When monoclinic AsPSb2Sc4 in No. 10 is calculated with SCAN+rVV10, the density of states N(E) averaged over approximately EF ± 0.4 eV is 0.201 states/eV per atom. We ran HSE06 on Ti_Nb in monoclinic Co9NbTaW in No. 5 (1-in-4 replacement) and found that its density of states N(E) averaged over approximately EF ± 0.4 eV is 0.453 states/eV per atom. When P substituting for Se in Y4CSeS2 in P2/m (16.7% P) is calculated with r2SCAN, the density of states N(E) averaged over approximately EF ± 0.4 eV is 0.271 states/eV per atom. When In3Bi3S8 in R-3m is calculated with PET-OMAD-S (machine-learned potential) (remark: doubtful: it relaxed to a cell whose proportions differ from the given one's by over 8%), the heat of formation is -0.41 eV/atom. When W substituting for Pd in kotulskite (PdTe) in P63/mmc (1 in 16) is calculated with PET-OMat-S (machine-learned potential), the energy of substitution is 2.13 eV. When L10 CoPt is calculated with PBEsol+DMFT, the maximum long-time d-shell magnetic moment in the paramagnetic phase is 1.409 μ_B, the maximum equal-time d-shell moment is 1.851 μ_B and the effective mass enhancement is 3.285. We ran rVV10 on Rh_Ti in 1T-titanium disulphide (1-in-9 replacement) and found that its energy of substitution is 3.11 eV. When Mg substituting for Zn (site 3 of 3) in Sc4AuZn3 in P4/mmm (1 in 12) is calculated with r2SCAN, the energy of substitution is 0.84 eV. When a neutral Zn-on-Hg antisite in HgZnTe2 in Pna21 (32-atom cell, from the pure elements) is calculated with r2SCAN, the formation energy E_f is -0.66 eV. When Va_Ir^{0} in hexagonal CIrV2 in No. 194 (32 atoms per supercell) is calculated with HSE06, the density of states N(E) averaged over approximately EF ± 0.4 eV is 0.442 states/eV per atom. When tetragonal IrPt in No. 141 is calculated with HSE06, the density of states N(E) averaged over approximately EF ± 0.2 eV is 0.812 states/eV per atom and the average Fermi velocity is 5.733 10⁵ m/s. When the (110) surface of TiIrPdCu in F-43m (10.7 Å film) is calculated with HSE06 (remark: doubtful: it includes the strain energy of another functional's geometry), the surface energy γ is 2.06 J/m². We ran PBEsol on Mn5Ga6 in Immm and found that its atomic volume is 13.3 Å^3/atom. When orthorhombic Cr2Fe6Mn3Mo in No. 71 is calculated with r2SCAN (remark: doubtful), the density of states N(E) averaged over approximately EF ± 0.4 eV is 0.996 states/eV per atom, the spin polarization near the Fermi level is -9.68 %, the GH is 35.57 GPa, the E_VRH is 95.79 GPa, the maximum phonon frequency at Γ (simulation cell) is 293.7 cm^-1 and the maximum spin magnetic moment on a single atom is 3.015 μ_B. We ran PBEsol on Eu_Ca in monoclinic CaMg8Pd4 in No. 12 (1-in-4 replacement) and found that its density of states N(E) averaged over approximately EF ± 0.4 eV is 0.537 states/eV per atom, its spin polarization near the Fermi level is 22.18 %, its net spin magnetic moment per cell is 7.353 μ_B and its maximum spin magnetic moment on a single atom is 6.844 μ_B. We ran PBEsol on Vac_Ag^{0} in rhombohedral Ag2Pt3 in No. 166 (35 atoms per supercell) and found that its density of states N(E) averaged over approximately EF ± 0.4 eV is 0.865 states/eV per atom.